1. AlNiZr(112̄1) (P6̄2m): r2SCAN meta-GGA (remark: on the NiAl side of (11−21)) dissociative adsorption barrier of gas-phase H₂ (r2SCAN) 0 eV
2. Ca2Pt4As2P (I-4m2): r2SCAN meta-GGA (remark: the magnetic order is undecided) magnetic moment per atom 0.00 μ_B/atom
3. ZrAu (P4/mmm), (101) surface: r²SCAN+rVV10 γ_surf 1.80 J m⁻²
4. NaCu3O2 (Ibam): HSE06 hybrid DFT volume per atom 13.1 Å^3/atom